First-principles data

SiO2 on (001) silicon (model 3), Si dangling bond (backed by three Si, a model of the Pb1 centre) near the interface, at a depth of 1.1 Å in the Si from interface 1 by TASK (remark: one site in one model; the same calculation in HSE06 failed its lab check) => transition level above valence band of Si (0/-1) 0.89 eV